| compound | symmetry | functional | ⟨V_Bader⟩(Mn) [Å^3] | ⟨V_Bader⟩(Cu) [Å^3] | ⟨V_Bader⟩(Ga) [Å^3] | ⟨V_Bader⟩(Al) [Å^3] |
|---|---|---|---|---|---|---|
| AlGaCuMn | #47 | r²SCAN | 13.2 | 14.8 | 16.1 | 9.4 |